First-principles data

| Formula | Symmetry | Method | Mean atomic volume [Å^3/atom] |
|---|---|---|---|
| Pb4MgSe3Te2 | #166 | HSE | 29.5 |